DFT results

Al₃BN₄ in Cmc2₁
functional: LDA
hole mass (harmonic mean over directions): 0.671 m_e

MoWO₆ in P4/nmm, -3% biaxial strain in the (001) plane
functional: PBEsol
lattice constant a: 5.143 Å
lattice constant c: 8.269 Å
density: 5.705 g/cm³
mean distance to the nearest neighbour: 1.790 Å
shortest distance from O to its first shell of neighbours: 1.712 Å
longest distance from O to its first shell of neighbours: 1.869 Å

WZrSi in P6̄2m
functional: PBEsol
volume: 16.4 Å³/atom

Nb₂TaK₃O₉ in Cm, -1% biaxial strain in the (100) plane
functional: MACE-MPA-0 (machine-learned potential)
energy relative to the unstrained cell: 1.798 meV/atom
mean in-plane stress, positive in tension: -1.819 GPa

TaFeO₂S₂ in P2/m
functional: PBEsol
formation energy: -1.35 eV/atom

CaLaAuSi3 in Amm2, -1.5% biaxial strain in the (001) plane
functional: LDA
mean in-plane stress, positive in tension: -2.198 GPa

SnAuAg₂ in F4̄3m
functional: PBEsol
formation energy: -0.06 eV/atom

rock salt NiO
functional: WC
remark: doubtful
density of states within about 0.2 eV of the Fermi level: 0.882 states/eV per atom
mean Fermi velocity: 4.291 10⁵ m/s